DFT results

| compound | case | method | result |
|---|---|---|---|
| CO on O/Ru(0001) at an O precoverage of 7.9 atoms/nm² | simulation cell of 1.02 nm² in the surface plane | rev-vdW-DF2 | smallest bond length between C of the adsorbate and Ru of the surface 1.91 angstrom; C–O bond length in the adsorbate 1.15 angstrom |
| dmbd adsorbed on Ru/Si-terminated CsCl-type RuSi(110) | dmbd: 2,3-dimethylbutadiene | rev-vdW-DF2 | smallest bond length between C of the adsorbate and Ru of the surface 2.25 angstrom; maximum C-C bond length within the adsorbate 1.52 angstrom |